Simulation summary

1. TiVO4 [Cmmm, No. 65], double counting: following, bands: r2scan, kelvin: 600: r²SCAN+DMFT at 600 K, paramagnetic largest long-lived local moment along one axis in paramagnetic DMFT 0.98 μ_B
2. CuBeO2 [P42/mmc], double counting: following, bands: pbesol, kelvin: 600: PBEsol+DMFT at 600 K, paramagnetic largest long-lived local moment along one axis in paramagnetic DMFT 0.80 μ_B, largest single-axis instantaneous local moment from dynamical mean-field theory 0.94 μ_B
3. Li4NiCuN2 [P-3m1, No. 164], double counting: fixed, bands: r2scan, kelvin: 600: r²SCAN+DMFT at 600 K with a fixed double counting, paramagnetic largest long-lived local moment along one axis in paramagnetic DMFT 0.77 μ_B, largest single-axis instantaneous local moment from dynamical mean-field theory 1.08 μ_B
4. MgCd2FeSn2O8 [Pmc21, No. 26]: PBEsol+DMFT at 600 K, paramagnetic largest long-lived local moment along one axis in paramagnetic DMFT 3.87 μ_B, DMFT band gap in the paramagnetic phase 0.2 eV
5. CaTi2O4 [I41/a, No. 88], double counting: following, bands: r2scan, kelvin: 600: r²SCAN+DMFT at 600 K, paramagnetic largest long-lived local moment along one axis in paramagnetic DMFT 0.95 μ_B
6. CuSiO3 [Pmma, No. 51], double counting: following, bands: pbesol, kelvin: 600: PBEsol+DMFT at 600 K with no U on the anions, paramagnetic largest long-lived local moment along one axis in paramagnetic DMFT 0.80 μ_B, largest single-axis instantaneous local moment from dynamical mean-field theory 0.91 μ_B
7. CuSnO3 [P-1, No. 2], double counting: following, bands: r2scan, kelvin: 600: r²SCAN+DMFT at 600 K, paramagnetic largest long-lived local moment along one axis in paramagnetic DMFT 0.88 μ_B, largest single-axis instantaneous local moment from dynamical mean-field theory 0.95 μ_B
8. O'3-NaNiO2, double counting: following, bands: r2scan, kelvin: 600: r²SCAN+DMFT at 600 K, paramagnetic largest long-lived local moment along one axis in paramagnetic DMFT 0.98 μ_B
9. CdMn3Ti2O8 [Imm2, No. 44], double counting: following, kelvin: 600: PBEsol+DMFT at 600 K, paramagnetic largest long-lived local moment along one axis in paramagnetic DMFT 4.83 μ_B, largest single-axis instantaneous local moment from dynamical mean-field theory 4.85 μ_B
10. Sr2CoN2 [I4/mmm, No. 139], double counting: fixed, bands: r2scan, kelvin: 600: r²SCAN+DMFT at 600 K with a fixed double counting, paramagnetic largest long-lived local moment along one axis in paramagnetic DMFT 2.20 μ_B, largest single-axis instantaneous local moment from dynamical mean-field theory 2.32 μ_B
11. NiMo2O6 [P42/mnm, No. 136], double counting: following, bands: r2scan, kelvin: 600: r²SCAN+DMFT at 600 K, paramagnetic largest long-lived local moment along one axis in paramagnetic DMFT 1.82 μ_B, largest single-axis instantaneous local moment from dynamical mean-field theory 1.88 μ_B
12. Ba3IrO6 [R-3, No. 148], double counting: following, kelvin: 600: r²SCAN+DMFT at 600 K, paramagnetic largest long-lived local moment along one axis in paramagnetic DMFT 1.98 μ_B
13. KTi(CN2)2 [P-3m1, No. 164], double counting: fixed, bands: r2scan, kelvin: 600: r²SCAN+DMFT at 600 K with a fixed double counting, paramagnetic largest long-lived local moment along one axis in paramagnetic DMFT 0.95 μ_B, largest single-axis instantaneous local moment from dynamical mean-field theory 1.45 μ_B
14. Cr12O17 [C2], double counting: following, bands: r2scan, kelvin: 600: r²SCAN+DMFT at 600 K, paramagnetic largest long-lived local moment along one axis in paramagnetic DMFT 3.08 μ_B
15. CuNiO3 [R-3, No. 148], double counting: following, bands: r2scan, kelvin: 600: r²SCAN+DMFT at 600 K, paramagnetic largest long-lived local moment along one axis in paramagnetic DMFT 0.78 μ_B, largest single-axis instantaneous local moment from dynamical mean-field theory 1.19 μ_B
16. Mg3VO4 [P2/c, No. 13], double counting: following, bands: r2scan, kelvin: 600: r²SCAN+DMFT at 600 K, paramagnetic largest long-lived local moment along one axis in paramagnetic DMFT 2.91 μ_B, largest single-axis instantaneous local moment from dynamical mean-field theory 2.98 μ_B